First-principles data

Compound & Space group & Method & Result & experiment \\
\hline
rutile manganese(II) fluoride & P4$_{2}$/mnm & HSE06+D3 & E$_{f}$ -3.0 eV atom⁻¹ & formation enthalpy = -190 kcal/mol (298 K) \\
As1 Ga3 S3 & Cm & HSE & calculated direct band gap 1.91 eV & - \\
F6 Ge1 Zr1 & R$\bar{3}$ & r²SCAN & total magnetic moment per atom 0.0 μB per atom & - \\
P1 Re1 Ru1 V1 & I$\bar{4}$ & r²SCAN & calculated band-gap energy 0.0 eV & - \\
Ga2 Ir1 Li1 & Fm$\bar{3}$m & GGA-PBE & total magnetic moment per atom 0.0 μB per atom & - \\
Cd1 F6 Os1 & R$\bar{3}$ & r²SCAN & highest magnetic moment on any atom 1.01 μB; volume magnetization μ$_{0M}$ 0.00 T & - \\
Ba2LaCu3O7 & Pmmm & r²SCAN & crystallographic density D$_{x}$ 6.64 g/cc; formation energy ΔE$_{cp}$ relative to the most competing phases 5 meV/atom; atomization energy per atom 5.07 eV atom⁻¹; density of states at the Fermi level 0.23 per eV per atom & - \\
Ca1 Fe2 O6 Sr1 & Fm$\bar{3}$m & r2SCAN+U & calculated band-gap energy 0.0 eV & - \\